DFT results

We ran phonons alone in PBEsol, at 300 K on SrZnAl2Si (space group I4mm) and found that its mean free path of electrons at 300 K is 9.2 nm.
When LaAg2Si2 (space group I4/mmm, no. 139) is calculated with phonons alone in PBEsol, at 300 K, the mean free path of electrons at 300 K is 16.2 nm.